First-principles data

According to r²SCAN+rVV10, the (10-11) surface of 3R-CaSi2 (R-3m) has a surface energy σ of 1.16 J/m^2.

At the r²SCAN+U level, CsNiO2 (Cmce) shows an E_form of -1.19 eV/atom.